Computed values

With r2SCAN, we obtain for Mg3Ag4Al (space group I4/mmm) (on the lattice of Mg3Pd4Al) a DOS near E_F (about ±0.2 eV) of 0.199 states/eV per atom.
With HSE06, we obtain for ordered MnAl2.5Ga0.5 (space group Pbam) (remark: not the ground state) a calculated bandgap of 0.0 eV.
With MACE-MPA-0 (machine-learned potential), we obtain for FeNi3B4 (space group Pmm2) a frequency of the lowest Γ-point optical mode (negative values denote imaginary frequencies) of 144.5 1/cm.
With SevenNet-l3i5 (machine-learned potential), we obtain for MnSiN2 (space group R-3m) (remark: not the ground state; doubtful: it relaxed to a cell whose proportions differ from the given one's by over 8%) a B_0 of 152 GPa.